A chromium–carbon defect pair (Cr(i)–C(Si)) in Si (silicon) (charge 0, spin 2, about Cs symmetry, nucleus: Si with 1 C at 1.91 Å and 3 Si at 2.37 to 2.42 Å, 3.8 Å from the atom with the most spin) was studied in DD-PBE0 on HSE06 geometries, where its spin density integrated over the atom's Voronoi cell equals 0.023 electrons.
Within RPBE, one C adatom on pristine θ-TaN(0001) with Ta termination (remark: not checked against measurements) is found to have an adsorption energy relative to the free atom (negative = bound) of -7.598 eV.
Within rev-vdW-DF2, an ordered monolayer of the thiol C10H5F17S (R-SH → RS* + ½ H2, R = 1H,1H,2H,2H-perfluorodecyl) on bare Cu(111) (3.64 molecules per nm², 2 per cell) (remark: this kind of calculation missed its lab check; without the metal adatoms that real thiolates bind; such changes were mostly too negative) is found to have a coating-induced work function change of 0.18 eV.
the gas-phase reaction SiH3Br → SiHBr + H2 was studied in rev-vdW-DF2//PBE0-D3(BJ) (remark: the same calculation in ωB97M-V missed its lab check on main-group barriers), where its enthalpy of activation at 298 K for a single step equals 224.8 kJ/mol.
a single W adatom on Ru(0001) with Si in a quarter of its top layer was studied in PBEsol (remark: the added element's arrangement is assumed), where its nearest Ru neighbor distance in the transition-state geometry of the most favorable hop equals 2.23 Å, its perpendicular height at the transition state for the most favourable hop, referenced to the clean surface's highest atom equals 1.63 Å, its Bader charge at the saddle point of the lowest-barrier hop equals 0.39 e and its abs(μ_spin) on the adatom (Hirshfeld, easiest-hop saddle) equals 0.00 μ_B.
Within r2SCAN, interstitial O in a non-crystalline In-Ga-Zn mixed oxide (In:Ga:Zn = 5:1:3 by moles of metal) (at a site where it rests at charge 0 as a peroxide ion, with O bonded to Zn at 2.03 Å, In at 2.18 Å, In at 2.65 Å, and O bonded to In at 2.10 Å, In at 2.16 Å) (remark: a learned potential made the glass; not checked against measurements, and a related check on crystals missed; the RPA puts such levels lower in energy; one site in one model) is found to have a transition level (0/2−) below E_c of 0.51 eV.
Within r2SCAN on r2SCAN+rVV10 geometries, an unsupported (100) nanosheet of 8 cation layers taken from cubic rock-salt MgO (Fm-3m) (2×2 cell, with 5 H2O taken up on each face per 35 Å² cell) (remark: not checked against measurements) is found to have an energy relative to the bulk rock salt (Fm-3m) phase and free H2O at 0 K of -125.8 meV per cation.
Within LAK on r2SCAN geometries, a Ga atom (bonded to 4 O; 3.65 Å from the defect) at an O vacancy (charge 0; the missing O was bonded to 1 In, 1 Ga and 2 Zn; nearest metals In at 1.5 Å, Ga at 1.8 Å, Zn at 1.8 Å, Zn at 2.8 Å and Ga at 3.7 Å) in amorphous In-Ga-Zn-O (In:Ga:Zn = 2:1:1) (remark: such values missed their lab check; a learned potential made the glass) is found to have a ⁷¹Ga QCC (C_Q) of 14.3 MHz.